First-principles data

| Formula | Symmetry | Functional | Enthalpy of formation [eV atom⁻¹] |
|---|---|---|---|
| Co3Cu4 intermetallic | R-3m | r2SCAN meta-GGA | 0.10 |